ordered Mg2Ge0.5Si0.5 (P4/mmm), T/K = 300 / DFT (r2SCAN) / frequency below which phonons contribute 50% of κL 89 cm^-1 / frequency below which phonons contribute 90% of κL 215 cm^-1
TmTlSe2 (R-3m), T/K = 600 / r2SCAN+rVV10 / frequency below which phonons contribute 50% of κL 37 cm^-1 / frequency below which phonons contribute 90% of κL 144 cm^-1
Ca4As2Se (Fd-3m), T/K = 300 / r2SCAN+rVV10 / frequency below which phonons contribute 50% of κL 39 cm^-1 / frequency below which phonons contribute 90% of κL 111 cm^-1
Hf2Si (dihafnium silicide) (I4/mcm), T/K = 600 / DFT (r2SCAN) / frequency below which phonons contribute 50% of κL 86 cm^-1 / frequency below which phonons contribute 90% of κL 118 cm^-1
pyrochlore Mn2Lu2O7, T/K = 600 / r2SCAN+U / frequency below which phonons contribute 50% of κL 63 cm^-1 / frequency below which phonons contribute 90% of κL 360 cm^-1
YMnGaO5 (Pbam), at 600 K / r2SCAN+U / frequency below which phonons contribute 50% of κL 77 cm^-1 / frequency below which phonons contribute 90% of κL 223 cm^-1
Ce3Cu3Sb4 (I-43d), at 300 K / DFT (r2SCAN) / frequency below which phonons contribute 50% of κL 48 cm^-1 / frequency below which phonons contribute 90% of κL 114 cm^-1
BaB5O7F3 (Cmc2_1), T/K = 300 / DFT (r2SCAN) / frequency below which phonons contribute 50% of κL 166 cm^-1 / frequency below which phonons contribute 90% of κL 601 cm^-1